First-principles data

crystal, system, functional, remark, separation between the P under attack and the departing O [angstrom], r(P_attacked–Cl_molecule) [angstrom], Cl(molecule)–H(transferred) distance [angstrom], distance between the leaving-group oxygen and the transferring hydrogen [angstrom]
"P-doped silica glass (PSG, atomic P/Si = 1/8, Si32P4O74 supercell)", "reaction P-O + HCl → P-Cl + H-O of one molecule with one P-O bond, at one 1.58 Å bond picked for a low product, with the attacked P bonded to 4 O, and the leaving O to 1 P and 1 Si at an angle of 143° to the bond, at the transition state", r2SCAN+rVV10, the glass is a bond-switching model, 2.05, 2.58, 1.78, 1.04